Computed values

Formula	Space group	Case	Method	Volume [Å³ per atom]
Ni36Zn3PbO40	P-1	-	HSE06	9.3
Tl7AuTi8W8O40F8	Cm	no spin	r²SCANh	15.0